When SrMo<sub>2</sub>N<sub>2</sub> in R-3m is calculated with PBEsol, the density is 7.82 g/cm³ and the states at Fermi level is 0.42 per eV per atom.